Simulation summary

According to TASK, tetragonal Fe3GeNi4 (space group P4/mmm, tetragonal) (at p = 8 GPa) has a DOS near E_F (about ±0.2 eV) of 0.652 states/eV per atom, a spin polarization near E_F of -56.56 % and a largest atomic spin magnetic moment of 3.062 μ_B. At the DFT-PBEsol level, orthorhombic ordered Nb0.5Ta0.5Ru2 (space group Amm2, orthorhombic) (remark: doubtful: the cell and its end members may not have kept one structure) shows an enthalpy of mixing ΔH_mix from the Cmmm end members NbTa5 and NbRu5 of -18.07 meV per atom. According to DFT-PBEsol, NaF3 (space group R-3m) (remark: doubtful: two programs disagree under PBEsol) has a lowest optical phonon frequency at Γ (imaginary shown as negative) of 56.62 cm⁻¹. At the MACE-MPA-0 (machine-learned potential) level, tetragonal Ir2LiZr (space group P4/mmm, tetragonal) shows a K_0 of 169 GPa. At the HSE12s level, monoclinic Ca2CoLa4Ni3 (space group Cm, monoclinic) ((001) biaxial strain, ε = -2%) shows a cell volume per atom of 26 Å3/atom. At the rVV10 level, ZrSe5 (space group Cmcm) (-2.4% uniaxial strain along [001]) (remark: doubtful) shows a lowest optical phonon frequency at Γ (imaginary shown as negative) of -46.06 cm⁻¹. According to DFT (LDA), hexagonal AgGaSc (space group P-6m2, hexagonal) has a C13 of 64.27 GPa, a C33 of 125.5 GPa, a C44 of 48.14 GPa, a Poisson's ratio (Voigt–Reuss–Hill average) of 0.282, a polycrystalline longitudinal elastic wave velocity v_l of 4.990 km s⁻¹ and a polycrystalline shear wave velocity of 2.751 km s⁻¹. According to DFT (r2SCAN), tetragonal Al3Ni2Rh (space group P4/mmm, tetragonal) has an electron-phonon resistivity at 300 K of 8 micro-ohm cm.